{"formula": "wurtzite AlN with Gd on 8.33% of the cation sites", "case": "(0001) film at 0% biaxial strain, one quasi-random Al44Gd4N48 cell", "xc": "r2SCAN", "remark": "the same calculation in r2SCAN+rVV10 missed its lab check", "high-frequency relative permittivity ε∞ perpendicular to c": 4.51, "εzz^∞ (z ∥ c)": 4.67}